First-principles data

- ordered HgS₀.₂₅Se₀.₂₅Te₀.₅ (I4̄2m, No. 121): r2SCAN (remark: without LO-TO splitting) ω$_{max}$(Γ) 228 cm⁻¹
- Sn$_{2}$Sb$_{2}$Te$_{5}$ (#8): PET-OMat-S (machine-learned potential) (remark: without LO-TO splitting) ω$_{max}$(Γ) 132 cm⁻¹
- WPd$_{3}$ (#139), +1% uniaxial strain along [110]: EAM (force field) (remark: without LO-TO splitting) ω$_{max}$(Γ) 195 cm⁻¹
- W$_{2}$MoAl (#131): EAM (force field) (remark: without LO-TO splitting) ω$_{max}$(Γ) 326 cm⁻¹